{"formula": "ordered Mg0.75Cd0.25Te", "sg": "#215", "case": "substitutional In on the Cd site, ordered alloy", "xc": "hybrid DFT (HSE06)", "remark": "a charge may not be stable; this method missed its lab check on levels", "ZPL (h⁺ capture at q = 0) [eV]": 2.20, "lattice relaxation energy for hole capture by the 0 charge state [eV]": 0.50, "mean energy of the phonons coupled to hole capture by a centre of charge 0 [meV]": 18, "Huang–Rhys factor S (lower bound, hole capture, q = 0)": 27.2, "classical activation barrier to radiationless hole capture at a centre of charge 0 [eV]": 1.46, "PL band maximum ħω_max for radiative capture of a VBM hole in charge state 0 [eV]": 1.70}
{"formula": "InAlP2", "sg": "P-4m2", "case": "H on P's site", "xc": "r²SCAN with HSE06 band edges", "zero-phonon line for electron capture in charge state +2 [eV]": 1.43, "relaxation energy for electron capture in charge state +2 [eV]": 0.53, "mean energy of the phonons coupled to electron capture by a center of charge +2 [meV]": 48, "classical electron capture barrier for charge state +2 [eV]": 0.38, "FWHM at 300 K of the luminescence from electron capture by a centre of charge +2 [eV]": 0.44}
{"formula": "2H-MoSe2", "case": "substitutional Bi on the Mo site", "xc": "hybrid DFT (HSE06)", "remark": "not converged with the cell's size; this method missed its lab check on levels", "zero-phonon line for electron capture in charge state 0 [eV]": 0.92, "relaxation energy for electron capture in charge state 0 [eV]": 0.03, "vertical emission energy for radiative electron capture by the 0 state [eV]": 0.89, "FWHM at 300 K of the luminescence from electron capture by a centre of charge 0 [eV]": 0.09}
{"formula": "zircon (ZrSiO4)", "case": "substitutional Ce on the Si site", "xc": "hybrid DFT (HSE06)", "remark": "a charge may not be stable; not checked against measurements", "ZPL (h⁺ capture at q = -1) [eV]": 4.57, "lattice relaxation energy for hole capture by the -1 charge state [eV]": 1.16, "mean energy of the phonons coupled to hole capture by a centre of charge -1 [meV]": 79, "Huang–Rhys factor S (lower bound, hole capture, q = -1)": 14.7, "classical activation barrier to radiationless hole capture at a centre of charge -1 [eV]": 2.51, "PL band maximum ħω_max for radiative capture of a VBM hole in charge state -1 [eV]": 3.41}
{"formula": "tetragonal BaTiO3", "sg": "P4mm", "case": "Pt on Ti's site", "xc": "DD-RSH-CAM", "remark": "the perfect host is probably unstable at 0 K; a charge may not be stable", "ZPL (h⁺ capture at q = -1) [eV]": 2.74, "lattice relaxation energy for hole capture by the -1 charge state [eV]": 1.68, "mean energy of the phonons coupled to hole capture by a centre of charge -1 [meV]": 66, "Huang–Rhys factor S (lower bound, hole capture, q = -1)": 25.6, "classical activation barrier to radiationless hole capture at a centre of charge -1 [eV]": 0.17, "PL band maximum ħω_max for radiative capture of a VBM hole in charge state -1 [eV]": 1.06}
{"formula": "bixbyite Dy2O3", "case": "Ru in an interstitial position", "xc": "DD-RSH-CAM", "remark": "a lower state may be missing; this method missed its lab check on levels", "zero-phonon line for electron capture in charge state +3 [eV]": 4.41, "relaxation energy for electron capture in charge state +3 [eV]": 0.97, "mean energy of the phonons coupled to electron capture by a center of charge +3 [meV]": 60, "lower bound to the Huang-Rhys S factor for electron capture at a centre in charge state +3": 16.1, "classical electron capture barrier for charge state +3 [eV]": 3.03, "vertical emission energy for radiative electron capture by the +3 state [eV]": 3.44}
{"formula": "rhombohedral YOF", "case": "Ag in an interstitial position", "xc": "r²SCAN with HSE06 band edges", "remark": "a lower state may be missing", "ZPL (h⁺ capture at q = -1) [eV]": 5.27, "lattice relaxation energy for hole capture by the -1 charge state [eV]": 1.54, "mean energy of the phonons coupled to hole capture by a centre of charge -1 [meV]": 43, "classical activation barrier to radiationless hole capture at a centre of charge -1 [eV]": 2.26, "emission FWHM at 300 K for hole capture in charge state -1 [eV]": 0.73}
{"formula": "ferroelectric TaLiO3", "case": "Pd in an interstitial position", "xc": "hybrid DFT (HSE06)", "remark": "a lower state may be missing; a charge may not be stable; the guest may have taken a host atom's site; this method missed its lab check on levels", "zero-phonon line for electron capture in charge state +3 [eV]": 3.11, "relaxation energy for electron capture in charge state +3 [eV]": 1.51, "mean energy of the phonons coupled to electron capture by a center of charge +3 [meV]": 70, "lower bound to the Huang-Rhys S factor for electron capture at a centre in charge state +3": 21.5, "classical electron capture barrier for charge state +3 [eV]": 0.43, "vertical emission energy for radiative electron capture by the +3 state [eV]": 1.60}